At the N12 level, PtWNb14 [Cmmm] shows a near-Fermi-level density of states (DOS, window half-width ≈ 0.4 eV) of 1.080 states/eV per atom.
At the HSE level, manganese on the tantalum site in nickel tantalate (NiTa2O6) [P42/mnm] (1 of 8 replaced) (remark: doubtful) shows a total magnetization of the cell of 10 Bohr magnetons.
At the PBEsol+DMFT level, WCo [P-1] shows a highest long-lived on-site d-electron moment in the paramagnetic (PM) phase of 0.177 Bohr magnetons, a largest instantaneous d-shell magnetic moment of 1.469 Bohr magnetons and a quasiparticle mass enhancement of 1.241.
According to HSE, titanium on the tantalum site in Au4Ta [I4/mmm] (1 of 5 replaced) has a ΔE_sub of -0.64 eV.